Computed values

formula & symmetry & theory & result \\
\hline
monoclinic YInCl$_{6}$ & C2/c & rev-vdW-DF2 & E$_{f}$ -1.86 eV/atom \\
rhombohedral InAlO$_{3}$ & R3c & LDA & hole effective mass (harmonic mean over directions) 2.633 mₑ \\
tetragonal MgHgPb$_{2}$P$_{4}$ & I$\bar{4}$ & r²SCAN & E$_{f}$ -0.02 eV/atom \\
rhombohedral CuSnNS & R$\bar{3}$m & r²SCAN & E$_{f}$ 0.00 eV/atom \\
hexagonal Bi$_{2}$GeN & P6$_{3}$/mmc & r²SCAN & E$_{f}$ 0.76 eV/atom \\
trigonal Be$_{2}$PbS$_{3}$ & P$\bar{3}$m1 & MACE-MPA-0 (machine-learned potential) & atomic volume 16.4 A^3/atom \\
MgHf3N & Pm-3m & MS0 & density of states within about 0.2 eV of the Fermi energy 0.555 states/eV per atom \\
tetragonal Ba$_{2}$CdF$_{6}$ & I4/mmm & PET-MAD-S 1.6 (machine-learned potential) & lowest zone-center optical phonon frequency (negative if imaginary) -44.09 1/cm \\